Formula  Symmetry  expt.  Functional  Theoretical band gap Eg [eV]
tetragonal BaTiO3  P4mm  band gap = 3.2 eV (tetragonal)  HSE06  3.2